Computed values

| compound | space group | system | method | remark | result |
|---|---|---|---|---|---|
| LuScO3 | P3m1, #156 | in the LaScO3 lattice | DFT-PBEsol | doubtful | calculated Eg^dir 3.553 eV |
| HfSe2 | - | free-standing 2D crystal | DFT-HSE06 | - | calculated Eg^dir 2.242 eV |
| In4SbBi3 | Pmma | Pmma order with 25% unlike pairs | DFT-PBE | - | relative energy vs. I4mm ordering -0.852 meV/atom |
| Co3Ru2PtSi3 | Amm2, #38 | - | DFT-PBEsol | - | ρ 9.543 g/cc; mean nearest-neighbour (NN) spacing 2.357 Å; unit-cell parameter a 3.462 Å; lattice parameter b 10.52 Å; c-axis length 6.290 Å; mean first-shell distance at the Co site 2.593 Å |
| ZnCdSn2O6 | R3 | +3.6% uniaxial strain along [0001] | PET-MAD-S 1.6+D3(BJ) (machine-learned potential) | - | E_strained − E_unstrained 7.266 meV/atom; uniaxial stress (tension positive) 5.358 GPa |
| NaAu5 | P6/mmm, #191 | - | DFT-PBEsol | - | mean atomic volume 20.0 A^3/atom |
| MgGe2TeO6 | Fm-3m | - | LAK | - | electron effective mass m* 0.36 m₀ |
| CSn2SiO8 | P3m1, #156 | - | DFT-PBEsol | - | ρ 2.808 g/cc; mean nearest-neighbour (NN) spacing 1.558 Å; unit-cell parameter a 5.597 Å; c-axis length 8.836 Å; average C-site bond length (4 nearest neighbors) 1.389 Å |
| In2GaAlN4 | P3m1 | +0.5% biaxial strain in the (11-20) plane | GFN1-xTB (tight binding) | - | E_strained − E_unstrained 0.351 meV/atom; avg. in-plane stress (+ = tension) 0.751 GPa |
| HfZrTiN3 | P3m1, #156 | biaxially strained by +2.25% in the (0001) plane, cell otherwise fixed | DFT-PBEsol | - | mean nearest-neighbour (NN) spacing 2.224 Å; smallest first-neighbour distance of titanium 2.177 Å; longest Ti–neighbour distance in the first coordination sphere 2.231 Å |
| HfZrTi2O8 | C222, #21 | -3% strain applied along the [010] axis | DFT-r2SCAN | - | longest Hf–neighbour distance in the first coordination sphere 2.120 Å; mean lateral strain ε_lat 0.910 % |
| AgIn3 | I4/mmm, #139 | biaxially strained by +2% in the (001) plane, cell otherwise fixed | MACE-MPA-0 (machine-learned potential) | - | E_strained − E_unstrained 5.378 meV/atom; avg. in-plane stress (+ = tension) 1.633 GPa |